## InB5N3P3 [Cm]
r2SCAN meta-GGA results
mean distance d_avg of the 5 nearest atoms from the In site: 2.765 angstrom

## TlInP2S6 [P21]
HSE06 hybrid DFT results
mean distance d_avg of the 5 nearest atoms from the In site: 2.585 angstrom

## barium indate [C2/m]
r2SCAN meta-GGA results
mean distance d_avg of the 5 nearest atoms from the In site: 2.148 angstrom